Task: estimate the DFT-PBEsol result for AgAlF6In2 (Fm-3m, no. 225) (remark: doubtful: the cell is unstable against strain in DFT).
Answer: C11 84.81 GPa, C12 50.18 GPa and C44 -5.62 GPa

Q: What does MACE-MPA-0 (machine-learned potential) give for La2MgY (Fm-3m, no. 225)?
A: The C11 is 36.51 GPa, the C12 is 36.65 GPa and the C44 is 33.49 GPa.

Task: estimate the DFT-PBEsol result for Zr2CuAl2 (P4/mbm) (remark: doubtful: the cell is unstable against strain in DFT).
Answer: C11 -19.88 GPa, C12 289.0 GPa, C13 81.55 GPa, C33 185.9 GPa and C44 106.0 GPa

Q: What does DFT-PBEsol give for AlF6KTl2 (Fm-3m, no. 225) (remark: doubtful: the cell is unstable against strain in DFT)?
A: The C11 is 93.67 GPa, the C12 is 24.48 GPa and the C44 is -6.09 GPa.

Task: estimate the DFT-PBEsol result for AuZn2Ge (P63/mmc) (remark: doubtful: the cell is unstable against strain in DFT).
Answer: C11 69.38 GPa, C12 130.7 GPa, C13 71.71 GPa, C33 157.2 GPa and C44 3.17 GPa

Q: What does PET-OMat-S (machine-learned potential) give for GaGeRh2 (Fm-3m, no. 225)?
A: The C11 is 145.4 GPa, the C12 is 186.1 GPa and the C44 is 46.05 GPa.

Task: estimate the PET-OMat-S (machine-learned potential) result for AuCuZnAl (F-43m).
Answer: C11 103.2 GPa, C12 122.9 GPa and C44 48.32 GPa

Task: estimate the MACE-MPA-0 (machine-learned potential) result for NiPdAu2Sb8 (I4/mmm).
Answer: C11 103.1 GPa, C12 58.26 GPa, C13 56.17 GPa, C33 92.28 GPa and C44 -0.19 GPa

Task: estimate the SevenNet-l3i5 (machine-learned potential) result for CdCuHf (P4/nmm, no. 129).
Answer: C11 122.0 GPa, C12 77.34 GPa, C13 76.22 GPa, C33 192.5 GPa and C44 -17.13 GPa

Q: What does DFT-PBEsol give for HfPd2Si2 (I4/mmm) (remark: doubtful: the cell is unstable against strain in DFT)?
A: The C11 is 157.5 GPa, the C12 is 208.9 GPa, the C13 is 159.0 GPa, the C33 is 285.9 GPa and the C44 is 60.34 GPa.

Task: estimate the PET-MAD-S 1.6 (machine-learned potential) result for AsF5Na2 (I4mm, no. 107).
Answer: C11 66.11 GPa, C12 16.29 GPa, C13 16.40 GPa, C33 49.11 GPa and C44 -30.25 GPa

Task: estimate the PET-OMAD-S (machine-learned potential) result for ordered Hf1.5Zr0.5Sn (P-4m2, no. 115).
Answer: C11 102.0 GPa, C12 102.1 GPa, C13 84.84 GPa, C33 203.4 GPa and C44 24.31 GPa